DFT results

formula	case	functional	remark	result
CH4 adsorbate on the clean (110) surface of molybdenum	coverage 0.89 per nm², intact	rev-vdW-DF2	the same calculation in r2SCAN+rVV10 missed its lab check	adsorption energy (negative if bound) -0.12 eV
HfCl4 adsorbed on fluorinated bixbyite Y2O3(111), with 9.3 F per nm²	coverage 0.52 per nm², intact	RPBE-D3//r2SCAN+rVV10	not checked against measurements; one of several forms of this termination	adsorption energy (negative if bound) -1.84 eV
NMe3 adsorbed on amorphous SiO2 with 4.1 F per nm²	coverage 0.69 per nm², intact	r2SCAN+rVV10	not checked against measurements; one small patch, and a learned potential made the glass; the surface is metastable, as it has a lower form	adsorption energy (negative if bound) -0.64 eV
atomic S adsorbed on hydroxylated anatase TiO2(001), with 4.7 terminal OH per nm²	coverage 0.78 per nm²	r2SCAN+rVV10	not checked against measurements; the real surface's reconstruction is left out	adsorption energy (negative if bound) -1.54 eV
RuO4 adsorbed on the Ru(0001) surface precovered with 7.9 × 10^14 H atoms/cm²	1.02 nm² cell	RPBE//rev-vdW-DF2	the same calculation in rev-vdW-DF2 missed its lab check on clean surfaces; an adsorbed state may be short-lived; it may split as it lands	adsorption energy (negative if bound) -2.34 eV
Ti(NMe2)4 adsorbed on bare C54-TiSi2(001)	coverage 0.64 per nm², intact	rev-vdW-DF2	not checked against measurements; partly dissociated, with a bond stretched by over 18%; the thin slab distorts; the surface is metastable, as it has a lower form	adsorption energy (negative if bound) -2.78 eV
MeCHO adsorbed on amorphous HfO2 with 6.7 OH per nm²	coverage 0.84 per nm², intact	HSE06-D3//r2SCAN+rVV10	not checked against measurements; one small patch, and a learned potential made the glass; a bond of the surface opens	adsorption energy (negative if bound) -1.22 eV
RuCp2 adsorbed on Ir(111), with a quarter layer of O in fcc hollows (2×2)	coverage 0.98 per nm², intact	r2SCAN+rVV10	not checked against measurements; partly dissociated, with a bond stretched by over 18%	adsorption energy (negative if bound) -1.25 eV
cyclo[CH2CH2CH2CH2CH2](ads) on Rh(211)	-	r2SCAN+rVV10//rev-vdW-DF2	the same calculation in rev-vdW-DF2 missed its lab check; the slab's lower magnetic state isn't used	adsorption energy (negative if bound) -0.89 eV; formation energy (against CH4(g) and H2(g)) 3.04 eV
ZrCl4/Ge(100)-(2×1)-H (one H bonded to each dimer atom)	coverage 0.78 per nm², intact	HSE06-D3//r2SCAN+rVV10	not checked against measurements	adsorption energy (negative if bound) -0.82 eV
SiH2I2 on defective single-layer MoS2 (unsupported), with 1 in 16 S sites of the top S layer vacant	coverage 0.72 per nm², intact	rev-vdW-DF2//r2SCAN+rVV10	not checked against measurements	adsorption energy (negative if bound) -0.50 eV
CO on hydroxyl-covered wurtzite ZnO(0001), bridging OH density 5.6 nm⁻²	coverage 0.92 per nm², intact	HSE06-D3//r2SCAN+rVV10	not checked against measurements; the slab has an unscreened polarization field; a bond of the surface opens	adsorption energy (negative if bound) -0.90 eV
amorphous Al2O3 bearing 7.2 OH per nm², with adsorbed N2O	coverage 0.90 per nm², intact	RPBE-D3//r2SCAN+rVV10	not checked against measurements; one small patch, and a learned potential made the glass; the surface is metastable, as it has a lower form	adsorption energy (negative if bound) -0.35 eV
adsorbed CH3OH on β-phase Mo2N(001) with a mixed Mo–N termination	-	optB88-vdW//rev-vdW-DF2	the same calculation in rev-vdW-DF2 missed its lab check	adsorption energy (negative if bound) -1.02 eV; formation energy (against CH4(g), H2O(g) and H2(g)) 0.13 eV
dicobalt hexacarbonyl tert-butylacetylene adsorbed on a free monolayer of WSe2	coverage 0.66 per nm², intact	ωB97M-V//r2SCAN+rVV10	not checked against measurements	adsorption energy (negative if bound) -0.95 eV
Si2H6 on Si-terminated CoSi2(111) with 16.1 preadsorbed Si atoms per nm²	1.12 nm² cell	rev-vdW-DF2	this method missed its lab check on clean surfaces	adsorption energy (negative if bound) -0.35 eV; change in adsorption energy from the clean surface (positive if weaker) 0.00 eV
MoO2Cl2 adsorbed on AlN(0001), with NH2 on three in four of the top Al atoms and NH3 on the rest	coverage 1.00 per nm², intact	HSE06-D3//r2SCAN+rVV10	not checked against measurements; the slab has an unscreened polarization field	adsorption energy (negative if bound) -0.74 eV
Br2 adsorbed on the hydrogen-terminated Si0.5Ge0.5(100) surface with a (2×1) dimer reconstruction and a single H on each dimer atom	coverage 0.82 per nm², intact	ωB97M-V//r2SCAN+rVV10	not checked against measurements; one random arrangement of the alloy; at best metastable, as a reacted form is lower in r2SCAN+rVV10	adsorption energy (negative if bound) -0.19 eV
EtSH adsorbed on bare β-Ga2O3(010)	coverage 0.73 per nm², intact	rev-vdW-DF2//r2SCAN+rVV10	not checked against measurements; the surface is metastable, as it has a lower form; at best metastable, as a reacted form is lower in r2SCAN+rVV10	adsorption energy (negative if bound) -1.49 eV
AlHI2 adsorbate on γ-phase TiAl(110) with Al termination	-	optB88-vdW//rev-vdW-DF2	the same calculation in rev-vdW-DF2 missed its lab check	adsorption energy (negative if bound) -2.25 eV; formation energy (against Al(s), HI(g) and H2(g)) -3.88 eV
NH3 adsorbed on amorphous Si2N2O with 1.7 NH2, 3.4 OH and 3.4 NH per nm²	coverage 0.85 per nm², intact	r2SCAN+rVV10	not checked against measurements; one small patch, and a learned potential made the glass; the surface is metastable, as it has a lower form	adsorption energy (negative if bound) -0.74 eV
Hacac adsorbed on Si-terminated IrSi(011) (axes b < a < c)	Hacac: acetylacetone (enol)	RPBE//rev-vdW-DF2	the same calculation in rev-vdW-DF2 missed its lab check	adsorption energy (negative if bound) -0.30 eV; formation energy (against CH4(g), H2O(g) and H2(g)) 5.82 eV
RuO4 adsorbed on TiN(111), with a full layer of O in the places of the next N, and H on one O in three	coverage 1.08 per nm², intact	r2SCAN+rVV10	not checked against measurements; partly dissociated, with a bond stretched by over 18%; an idealized termination; a bond of the surface opens	adsorption energy (negative if bound) -4.02 eV
CHF3/Si(100)-(2×1)-F (one F bonded to each dimer atom)	coverage 0.85 per nm², intact	HSE06-D3//r2SCAN+rVV10	not checked against measurements	adsorption energy (negative if bound) -0.22 eV